Relaxed structures from a DFT study of these cases:
- MoCl5 adsorbed on a full inhibitor layer of CF3C2H4SH (bound by CF3C2H4SH → C3H4SF3* + ½ H2; 5.9 per nm²) on bare Mo(110)
- the reaction [C3H4F3S]* + MoCl5 → Cl* + [C3H4F3S]MoCl4 at a full inhibitor layer of CF3C2H4SH (bound by CF3C2H4SH → C3H4SF3* + ½ H2; 5.9 per nm²) on bare Mo(110)
- the reaction MoCl5 → MoCl4* + Cl* at a full inhibitor layer of CF3C2H4SH (bound by CF3C2H4SH → C3H4SF3* + ½ H2; 5.9 per nm²) on bare Mo(110)
- MoCl5 adsorbed on a full inhibitor layer of CF3C2H4SH (bound by CF3C2H4SH → C3H4SF3* + ½ H2; 5.9 per nm²), less one molecule per cell, on bare Mo(110)
- the reaction [C3H4F3S]* + MoCl5 → Cl* + [C3H4F3S]MoCl4* at a full inhibitor layer of CF3C2H4SH (bound by CF3C2H4SH → C3H4SF3* + ½ H2; 5.9 per nm²), less one molecule per cell, on bare Mo(110)
- the reaction MoCl5 → MoCl5* (between the inhibitors) at a full inhibitor layer of CF3C2H4SH (bound by CF3C2H4SH → C3H4SF3* + ½ H2; 5.9 per nm²), less one molecule per cell, on bare Mo(110)

They can include metastable forms and reference structures, such as a clean host or a free molecule. Learned potentials proposed many of the starting structures, and made any amorphous part.

A slab (C24Cl5F24H32Mo89S8), relaxed in r2SCAN+rVV10 with the first 44 atoms held:
182
Lattice="12.9631 0 0 -6.1003 11.8623 0 0 0 30" pbc="T T F"
Mo 6.482 0 6
Mo 9.15 0.539 6
Mo 11.819 1.078 6
Mo 1.525 1.618 6
Mo 4.194 2.157 6
Mo 6.863 2.696 6
Mo 9.532 3.235 6
Mo -0.762 3.774 6
Mo 1.906 4.314 6
Mo 4.575 4.853 6
Mo 7.244 5.392 6
Mo -3.05 5.931 6
Mo -0.381 6.47 6
Mo 2.288 7.01 6
Mo 4.957 7.549 6
Mo 7.625 8.088 6
Mo -2.669 8.627 6
Mo 0 9.166 6
Mo 2.669 9.706 6
Mo 5.338 10.245 6
Mo -4.957 10.784 6
Mo -2.288 11.323 6
Mo 0 0 8.223
Mo 2.669 0.539 8.223
Mo 5.338 1.078 8.223
Mo 8.007 1.618 8.223
Mo 10.676 2.157 8.223
Mo 0.381 2.696 8.223
Mo 3.05 3.235 8.223
Mo 5.719 3.774 8.223
Mo 8.388 4.314 8.223
Mo -1.906 4.853 8.223
Mo 0.763 5.392 8.223
Mo 3.431 5.931 8.223
Mo 6.1 6.47 8.223
Mo 8.769 7.01 8.223
Mo -1.525 7.549 8.223
Mo 1.144 8.088 8.223
Mo 3.813 8.627 8.223
Mo 6.482 9.166 8.223
Mo -3.813 9.706 8.223
Mo -1.144 10.245 8.223
Mo 1.525 10.784 8.223
Mo 4.194 11.323 8.223
Mo 9.128 0.568 10.398
Mo 11.841 1.067 10.442
Mo 4.193 2.181 10.421
Mo 6.851 2.718 10.441
Mo 1.912 4.304 10.437
Mo 4.554 4.862 10.433
Mo -0.379 6.456 10.42
Mo 2.311 7.059 10.413
Mo 7.647 8.052 10.442
Mo -2.667 8.608 10.433
Mo -0.008 9.18 10.44
Mo 1.518 1.592 10.468
Mo 9.53 3.255 10.467
Mo -0.738 3.745 10.468
Mo 7.254 5.386 10.48
Mo 9.912 5.911 10.482
Mo 4.964 7.574 10.477
Mo 2.664 9.71 10.476
Mo 5.332 10.248 10.463
Mo -4.99 10.787 10.477
Mo -2.28 11.321 10.457
Mo 0.363 11.847 10.465
Mo 0.834 5.497 12.499
Mo -1.431 7.536 12.521
Mo -3.779 9.668 12.526
Mo 4.056 11.378 12.537
Mo 2.681 0.581 12.64
Mo 5.341 1.064 12.576
Mo 8.099 1.635 12.611
Mo 10.732 2.103 12.57
Mo 3.012 3.188 12.58
Mo 3.469 5.938 12.602
Mo 6.056 6.39 12.561
Mo 1.204 8.098 12.64
Mo 1.433 10.809 12.642
Mo 0.386 2.724 12.717
Mo 5.73 3.71 12.747
Mo 8.372 4.288 12.689
Mo 3.815 8.674 12.737
Mo 6.598 8.991 12.712
Mo -1.231 10.201 12.737
Mo -1.83 4.769 12.766
Mo 8.795 7.083 12.811
Mo -6.05 11.781 12.752
S 5.345 10.302 14.261
S 3.93 4.442 14.437
S -0.068 4.57 14.444
S -2.544 8.697 14.37
S 7.05 7.354 14.526
S -0.279 11.605 14.487
Mo 9.415 2.848 14.682
Cl 9.678 5.305 14.738
S 2.451 7.859 14.697
S -4.455 11.745 14.712
Cl 8.819 0.461 14.818
Cl 11.673 1.832 14.868
Cl 7.05 3.533 14.929
H 5.359 1.585 15.886
H 2.583 1.782 15.889
H 0.819 1.778 16.02
H 6.15 5.689 16
H -1.029 6.08 15.993
H 0.92 9.224 15.962
H 2.536 9.938 16.004
C 5.312 0.518 16.11
C 1.711 1.156 16.078
H 2.215 4.12 16.072
C 3.188 4.603 16.129
C -0.173 5.412 16.092
C 1.981 9.005 16.096
C -2.804 9.225 16.132
C 5.489 9.94 16.072
H 3.047 5.683 16.213
H 0.731 6.012 16.181
C 6.538 6.683 16.206
H 4.876 9.048 16.191
H -3.889 9.285 16.225
H 6.542 9.672 16.188
H -2.414 10.239 16.155
H 4.274 0.239 16.278
H 5.732 7.321 16.565
H 8.458 5.924 16.843
H 11.74 0.08 16.915
H 7.267 0.299 17.007
H -1.116 3.68 17.007
H 4.022 11.268 16.992
Cl 9.388 2.805 17.109
H 5.102 4.173 17.087
H -1.095 8.322 17.123
C 5.081 11.019 17.055
C -0.34 4.418 17.224
C 7.718 6.662 17.154
H -2.561 7.341 17.184
H 8.187 7.643 17.195
C -2.182 8.361 17.204
C 6.217 0.15 17.266
C 4.033 4.058 17.263
C 1.795 0.404 17.4
H 3.841 3.003 17.447
H 0.59 3.893 17.434
H 1.75 7.322 17.448
C 2.271 8.28 17.398
H -4.901 11.356 17.365
H 3.333 8.069 17.501
H 2.813 0.106 17.645
H -0.027 10.98 17.573
F 6.305 2.303 18.239
F -0.027 1.497 18.44
F -2.055 5.498 18.43
C 5.954 1.024 18.47
C 3.722 4.818 18.534
C -0.765 5.104 18.498
F 4.204 6.083 18.461
C 5.348 10.535 18.468
C 1.287 1.196 18.575
C 7.358 6.316 18.579
C -2.512 8.937 18.57
C 1.847 9.039 18.63
F 2.285 10.317 18.627
F 1.933 2.378 18.699
F 2.391 4.954 18.732
F 6.77 5.107 18.661
F -0.041 6.227 18.737
F -3.849 9.062 18.741
F 0.494 9.108 18.717
F 4.77 9.338 18.71
F -2.006 10.186 18.708
F 6.668 10.343 18.688
F 4.634 1.046 18.799
F 6.526 7.221 19.119
F 8.459 6.277 19.341
F 4.903 11.398 19.375
F 6.624 0.603 19.542
F 4.238 4.241 19.613
F -0.641 4.31 19.559
F -2.044 8.195 19.564
F 1.439 0.537 19.722
F 2.282 8.456 19.745

A slab (C24Cl5F24H32Mo89S8), relaxed in r2SCAN+rVV10 with the first 44 atoms held:
182
Lattice="12.9631 0 0 -6.1003 11.8623 0 0 0 30" pbc="T T F"
Mo 6.482 0 6
Mo 9.15 0.539 6
Mo 11.819 1.078 6
Mo 1.525 1.618 6
Mo 4.194 2.157 6
Mo 6.863 2.696 6
Mo 9.532 3.235 6
Mo -0.762 3.774 6
Mo 1.906 4.314 6
Mo 4.575 4.853 6
Mo 7.244 5.392 6
Mo -3.05 5.931 6
Mo -0.381 6.47 6
Mo 2.288 7.01 6
Mo 4.957 7.549 6
Mo 7.625 8.088 6
Mo -2.669 8.627 6
Mo 0 9.166 6
Mo 2.669 9.706 6
Mo 5.338 10.245 6
Mo -4.957 10.784 6
Mo -2.288 11.323 6
Mo 0 0 8.223
Mo 2.669 0.539 8.223
Mo 5.338 1.078 8.223
Mo 8.007 1.618 8.223
Mo 10.676 2.157 8.223
Mo 0.381 2.696 8.223
Mo 3.05 3.235 8.223
Mo 5.719 3.774 8.223
Mo 8.388 4.314 8.223
Mo -1.906 4.853 8.223
Mo 0.763 5.392 8.223
Mo 3.431 5.931 8.223
Mo 6.1 6.47 8.223
Mo 8.769 7.01 8.223
Mo -1.525 7.549 8.223
Mo 1.144 8.088 8.223
Mo 3.813 8.627 8.223
Mo 6.482 9.166 8.223
Mo -3.813 9.706 8.223
Mo -1.144 10.245 8.223
Mo 1.525 10.784 8.223
Mo 4.194 11.323 8.223
Mo 9.126 0.564 10.402
Mo 11.842 1.068 10.438
Mo 4.199 2.175 10.428
Mo 6.849 2.717 10.448
Mo 1.915 4.303 10.435
Mo 4.555 4.86 10.435
Mo -0.378 6.453 10.416
Mo 2.312 7.057 10.415
Mo 7.645 8.054 10.441
Mo -2.671 8.607 10.43
Mo -0.007 9.183 10.443
Mo 1.521 1.592 10.469
Mo 9.53 3.254 10.466
Mo -0.739 3.743 10.467
Mo 7.256 5.388 10.478
Mo 9.912 5.91 10.482
Mo 4.964 7.575 10.477
Mo 2.666 9.707 10.466
Mo 5.334 10.249 10.459
Mo -4.991 10.79 10.472
Mo -2.278 11.323 10.458
Mo 0.365 11.849 10.483
Mo 0.831 5.49 12.5
Mo -1.429 7.527 12.509
Mo -3.787 9.673 12.518
Mo 4.077 11.358 12.506
Mo 2.688 0.581 12.638
Mo 5.329 1.076 12.61
Mo 8.111 1.633 12.625
Mo 10.735 2.1 12.577
Mo 3.012 3.193 12.585
Mo 3.471 5.932 12.6
Mo 6.057 6.398 12.557
Mo 1.206 8.087 12.63
Mo 0.389 2.716 12.706
Mo 5.724 3.715 12.736
Mo 8.373 4.298 12.682
Mo 3.815 8.677 12.732
Mo 6.587 8.997 12.716
Mo -1.225 10.179 12.73
Mo 1.427 10.824 12.676
Mo -1.823 4.755 12.767
Mo 8.799 7.092 12.837
Mo -6.054 11.777 12.758
S 5.326 10.31 14.277
S 3.922 4.444 14.447
S -2.584 8.661 14.354
S -0.067 4.568 14.452
S 7.035 7.353 14.54
S -0.259 11.521 14.467
Mo 9.409 2.881 14.684
Cl 9.704 5.34 14.732
S 2.466 7.834 14.677
S -4.451 11.745 14.7
Cl 8.767 0.516 14.852
Cl 11.647 1.826 14.885
Cl 7.063 3.635 14.901
H 2.661 1.711 15.919
H 0.896 1.857 15.939
H 0.897 9.196 15.859
H 2.496 9.949 15.913
H 5.937 5.768 15.978
H -1.032 6.119 15.965
C 1.958 9.009 16.028
C 1.727 1.163 16.057
H 2.193 4.121 16.066
C 3.157 4.621 16.127
C -0.183 5.445 16.081
C -3.006 9.093 16.106
C 5.46 9.945 16.093
H 2.998 5.7 16.192
H 0.725 6.039 16.17
C 6.492 6.672 16.215
H -4.087 8.952 16.154
H 4.852 9.048 16.206
H 6.514 9.686 16.221
H -2.82 10.16 16.16
C -0.69 11.625 16.279
H -1.767 11.791 16.289
H 5.918 1.848 16.428
H 5.817 7.414 16.636
H -0.46 10.666 16.74
H 8.236 5.53 16.832
H 11.681 0.091 16.923
H 7.219 0.786 16.939
C 6.137 0.914 16.949
H -1.146 3.733 17.011
H 3.97 11.264 16.98
Cl 9.343 2.876 17.117
H 5.062 4.224 17.126
C 7.679 6.421 17.122
H 8.348 7.276 17.104
H -1.189 8.399 17.072
C 5.029 11.025 17.063
C -0.362 4.463 17.222
H -2.54 7.276 17.2
C -2.272 8.332 17.184
C 3.99 4.105 17.284
H -5.087 11.417 17.313
C 1.679 0.414 17.381
H 0.562 3.928 17.426
C 2.215 8.35 17.369
H 3.795 3.055 17.481
H 1.697 7.394 17.456
H 3.274 8.157 17.522
H 2.655 0.032 17.669
C 5.742 1.11 18.394
F -0.125 1.58 18.366
F 2.197 10.462 18.447
C 1.178 1.246 18.53
F 4.389 1.196 18.537
C 3.65 4.883 18.538
C -0.771 5.157 18.499
F -2.076 5.499 18.47
F 4.136 6.146 18.464
C -2.626 8.909 18.541
C 1.734 9.193 18.521
F 0.381 9.287 18.515
C 5.277 10.562 18.487
F 1.853 2.415 18.64
C 7.311 6.23 18.576
F 2.314 5.022 18.699
F -0.082 6.31 18.697
F -3.968 8.953 18.714
F 4.681 9.377 18.747
F -2.192 10.186 18.658
F 6.592 10.361 18.724
F 6.625 5.086 18.765
F 6.253 2.252 18.869
F 6.561 7.243 19.044
F 6.142 0.115 19.188
F 8.414 6.162 19.33
F 4.831 11.447 19.372
F -2.109 8.213 19.545
F 4.132 4.317 19.638
F -0.581 4.386 19.568
F 1.291 0.613 19.696
F 2.091 8.691 19.699

A slab (C24Cl5F24H32Mo89S8), relaxed in r2SCAN+rVV10 with the first 44 atoms held:
182
Lattice="12.9631 0 0 -6.1003 11.8623 0 0 0 30" pbc="T T F"
Mo 6.482 0 6
Mo 9.15 0.539 6
Mo 11.819 1.078 6
Mo 1.525 1.618 6
Mo 4.194 2.157 6
Mo 6.863 2.696 6
Mo 9.532 3.235 6
Mo -0.762 3.774 6
Mo 1.906 4.314 6
Mo 4.575 4.853 6
Mo 7.244 5.392 6
Mo -3.05 5.931 6
Mo -0.381 6.47 6
Mo 2.288 7.01 6
Mo 4.957 7.549 6
Mo 7.625 8.088 6
Mo -2.669 8.627 6
Mo 0 9.166 6
Mo 2.669 9.706 6
Mo 5.338 10.245 6
Mo -4.957 10.784 6
Mo -2.288 11.323 6
Mo 0 0 8.223
Mo 2.669 0.539 8.223
Mo 5.338 1.078 8.223
Mo 8.007 1.618 8.223
Mo 10.676 2.157 8.223
Mo 0.381 2.696 8.223
Mo 3.05 3.235 8.223
Mo 5.719 3.774 8.223
Mo 8.388 4.314 8.223
Mo -1.906 4.853 8.223
Mo 0.763 5.392 8.223
Mo 3.431 5.931 8.223
Mo 6.1 6.47 8.223
Mo 8.769 7.01 8.223
Mo -1.525 7.549 8.223
Mo 1.144 8.088 8.223
Mo 3.813 8.627 8.223
Mo 6.482 9.166 8.223
Mo -3.813 9.706 8.223
Mo -1.144 10.245 8.223
Mo 1.525 10.784 8.223
Mo 4.194 11.323 8.223
Mo 9.147 0.57 10.45
Mo 4.18 2.188 10.398
Mo 6.865 2.7 10.449
Mo 1.909 4.334 10.435
Mo 4.558 4.851 10.442
Mo 7.234 5.389 10.424
Mo 2.289 7.039 10.437
Mo 7.636 8.078 10.429
Mo -0.027 9.156 10.438
Mo 2.665 9.686 10.436
Mo 5.353 10.264 10.449
Mo 0.384 11.86 10.406
Mo 11.82 1.069 10.477
Mo 1.504 1.583 10.481
Mo 9.535 3.23 10.476
Mo -0.753 3.748 10.479
Mo 9.914 5.923 10.457
Mo -0.377 6.468 10.463
Mo 4.953 7.576 10.471
Mo -2.655 8.611 10.513
Mo -4.954 10.761 10.485
Mo -2.285 11.315 10.45
Mo 5.321 1.101 12.51
Mo 6.04 6.411 12.53
Mo 1.51 10.742 12.529
Mo 4.148 11.262 12.484
Mo 2.738 0.576 12.627
Mo 0.447 2.726 12.561
Mo 3.008 3.192 12.597
Mo 8.353 4.308 12.593
Mo 0.798 5.438 12.648
Mo 3.429 5.914 12.619
Mo 1.16 8.057 12.64
Mo -3.765 9.688 12.626
Mo 8.022 1.495 12.672
Mo 5.722 3.76 12.721
Mo -1.829 4.802 12.678
Mo 8.682 7.007 12.664
Mo -1.507 7.598 12.705
Mo 3.807 8.644 12.73
Mo 6.539 9.098 12.725
Mo -1.073 10.315 12.703
Mo 10.64 2.164 12.755
Mo -6.023 11.752 12.937
S 6.38 0.089 14.366
S 3.968 4.438 14.435
S 7.045 7.427 14.434
S 5.374 10.405 14.377
Cl -0.625 1.642 14.482
S -2.156 9.193 14.489
Cl -2.845 6.343 14.632
Mo 9.761 3.904 14.666
S -0.256 4.567 14.728
S 2.474 7.871 14.684
S -4.222 11.722 14.769
Cl 9.344 1.498 14.91
Cl 7.265 3.943 14.864
H 2.908 1.808 15.746
H 6.019 1.951 15.788
H 2.724 10.037 15.813
C 5.931 0.888 16.01
C 2.033 1.23 16.043
H 1.164 1.886 15.997
C 2.174 9.122 16.043
H 1.106 9.341 16.005
H 4.881 0.635 16.148
H 6.493 5.884 16.14
H 0.694 6.34 16.064
H 2.421 4.102 16.222
C 3.363 4.644 16.173
C -0.151 5.669 16.224
H 3.158 5.716 16.224
C 6.69 6.951 16.193
C -1.768 9.769 16.207
H 6.798 9.944 16.211
C 5.723 10.128 16.173
H -0.795 10.249 16.158
H -1.067 6.251 16.275
H 5.184 9.217 16.416
H -2.531 10.532 16.364
H 5.778 7.462 16.491
H 8.735 6.663 16.74
H 11.943 0.314 16.9
H 7.852 0.566 16.949
H 5.381 4.354 16.948
H 4.236 11.459 17.026
Cl 9.754 4.13 17.057
C 7.878 7.24 17.084
H -2.534 7.929 17.11
H 8.135 8.301 17.09
C 5.304 11.25 17.099
C 6.791 0.484 17.185
C 4.343 4.201 17.243
C -1.804 8.714 17.301
C 2.184 0.592 17.418
H -0.714 3.965 17.424
H -0.834 8.24 17.428
H 3.653 8.344 17.433
C 2.576 8.484 17.361
H 4.227 3.148 17.487
H 1.002 4.362 17.528
C 0.003 4.784 17.452
H 2.122 7.498 17.47
H 0.485 11.329 17.512
H -4.439 11.502 17.464
H 3.226 0.397 17.673
F 6.887 2.66 18.104
F 4.567 6.282 18.333
C 6.542 1.386 18.372
F 0.31 1.694 18.362
C 1.627 1.427 18.538
C 4.143 5.004 18.51
C 7.666 6.819 18.522
C 5.593 10.854 18.535
F 2.243 2.629 18.62
F 7.218 5.553 18.606
C 2.151 9.266 18.578
C -2.184 9.354 18.622
F 2.606 10.541 18.559
F 5.227 1.403 18.713
C -0.249 5.521 18.742
F 0.803 9.365 18.654
F -3.513 9.625 18.658
F 6.92 10.703 18.746
F -1.511 5.962 18.848
F -1.564 10.547 18.8
F 2.847 5.106 18.864
F 0.543 6.622 18.857
F 5.041 9.667 18.854
F 8.821 6.883 19.199
F 6.783 7.609 19.155
F 7.227 0.995 19.445
F 5.142 11.764 19.396
F 4.807 4.49 19.541
F 1.768 0.831 19.721
F -1.898 8.594 19.67
F 2.572 8.696 19.704
F 0.003 4.741 19.799

A slab (C21ClF21H28Mo88S7), relaxed in r2SCAN+rVV10 with the first 44 atoms held:
166
Lattice="12.9631 0 0 -6.1003 11.8623 0 0 0 30" pbc="T T F"
Mo 6.482 0 6
Mo 9.15 0.539 6
Mo 11.819 1.078 6
Mo 1.525 1.618 6
Mo 4.194 2.157 6
Mo 6.863 2.696 6
Mo 9.532 3.235 6
Mo -0.762 3.774 6
Mo 1.906 4.314 6
Mo 4.575 4.853 6
Mo 7.244 5.392 6
Mo -3.05 5.931 6
Mo -0.381 6.47 6
Mo 2.288 7.01 6
Mo 4.957 7.549 6
Mo 7.625 8.088 6
Mo -2.669 8.627 6
Mo 0 9.166 6
Mo 2.669 9.706 6
Mo 5.338 10.245 6
Mo -4.957 10.784 6
Mo -2.288 11.323 6
Mo 0 0 8.223
Mo 2.669 0.539 8.223
Mo 5.338 1.078 8.223
Mo 8.007 1.618 8.223
Mo 10.676 2.157 8.223
Mo 0.381 2.696 8.223
Mo 3.05 3.235 8.223
Mo 5.719 3.774 8.223
Mo 8.388 4.314 8.223
Mo -1.906 4.853 8.223
Mo 0.763 5.392 8.223
Mo 3.431 5.931 8.223
Mo 6.1 6.47 8.223
Mo 8.769 7.01 8.223
Mo -1.525 7.549 8.223
Mo 1.144 8.088 8.223
Mo 3.813 8.627 8.223
Mo 6.482 9.166 8.223
Mo -3.813 9.706 8.223
Mo -1.144 10.245 8.223
Mo 1.525 10.784 8.223
Mo 4.194 11.323 8.223
Mo 9.125 0.543 10.439
Mo 4.165 2.182 10.41
Mo 6.868 2.676 10.429
Mo -0.342 6.454 10.416
Mo 2.297 7.039 10.449
Mo 7.662 8.05 10.424
Mo -0.028 9.175 10.448
Mo -4.977 10.816 10.434
Mo 0.365 11.849 10.447
Mo 11.783 1.084 10.483
Mo 1.485 1.603 10.509
Mo 9.503 3.231 10.454
Mo -0.765 3.763 10.472
Mo 1.917 4.328 10.467
Mo 4.58 4.866 10.464
Mo 7.262 5.399 10.477
Mo -3.009 5.932 10.463
Mo 4.949 7.556 10.461
Mo -2.657 8.627 10.455
Mo 2.676 9.684 10.451
Mo 5.351 10.255 10.45
Mo -2.288 11.326 10.458
Mo 5.296 1.08 12.543
Mo 6.491 9.168 12.518
Mo -3.829 9.711 12.526
Mo 7.995 1.602 12.646
Mo 10.598 2.096 12.612
Mo 0.391 2.778 12.625
Mo 5.748 3.777 12.597
Mo 8.407 4.296 12.56
Mo -1.905 4.875 12.562
Mo 0.731 5.363 12.588
Mo -1.481 7.519 12.599
Mo 1.172 8.044 12.606
Mo 1.52 10.757 12.563
Mo 4.139 11.304 12.556
Mo 2.695 0.583 12.657
Mo 2.972 3.18 12.664
Mo 3.507 5.923 12.658
Mo 6.187 6.454 12.666
Mo 3.86 8.632 12.75
Mo 8.771 7.016 12.753
Mo -1.132 10.245 12.776
Mo 6.885 11.812 12.998
S -2.523 8.797 14.327
S 4.214 4.343 14.388
S 5.388 10.167 14.377
S 0.248 11.854 14.371
Cl -0.91 1.851 14.572
S 2.51 7.599 14.568
S 7.446 6.697 14.802
S -4.294 11.762 14.81
H 7.272 4.294 15.143
H 9.753 4.763 15.28
H 2.917 1.807 15.727
H 1.188 2.08 15.733
C 7.669 5.121 15.746
C 1.958 1.349 15.967
H 2.974 9.531 15.958
H 6.898 9.464 16.046
C 6.012 0.615 16.093
H 4.936 0.791 16.101
H 6.538 1.569 16.128
C 2.326 8.665 16.096
H 1.291 9.005 16.066
C 5.825 9.654 16.103
C 4.051 4.863 16.154
C 9.104 4.867 16.159
H 4.57 5.824 16.184
C -2.699 8.753 16.163
F 8.792 2.514 16.307
H 2.984 5.027 16.304
H -1.655 6.867 16.323
H -3.713 8.383 16.333
H 5.316 8.702 16.262
H -2.637 9.789 16.501
H 7.045 5.242 16.632
H -0.653 8.266 16.684
H 9.477 5.683 16.776
C -1.657 7.855 16.793
H 5.624 3.56 16.906
C 9.235 3.613 16.979
H 5.986 11.637 16.952
H 1.415 11.326 17.136
C 4.62 3.897 17.174
H -0.211 10.628 17.223
C 5.49 10.686 17.155
H 4.418 10.88 17.216
C 0.353 11.563 17.213
H 3.986 3.02 17.3
F 10.511 3.372 17.313
C 1.886 0.894 17.423
H 2.08 6.945 17.391
H 3.697 7.646 17.444
C 2.636 7.886 17.361
H -4.736 11.805 17.519
H 2.875 0.752 17.857
F -0.152 1.977 17.914
F 8.521 3.682 18.116
F 1.662 3.13 18.187
C 1.144 1.88 18.283
C -1.916 7.677 18.271
C 4.727 4.577 18.521
F 5.606 5.61 18.477
F -3.154 7.185 18.503
C 5.944 10.205 18.514
C 6.244 0.372 18.552
C 2.247 8.644 18.605
F 2.786 9.888 18.635
F 7.29 10.033 18.553
F 4.942 0.726 18.723
F 6.966 1.5 18.651
F 0.908 8.815 18.669
F -1.044 6.823 18.823
F 5.408 9.008 18.832
F 3.55 5.098 18.916
F -1.833 8.847 18.931
F 5.144 3.737 19.471
F 5.624 11.068 19.48
F 1.169 1.535 19.575
F 0.472 11.447 19.576
F 2.628 8.014 19.715
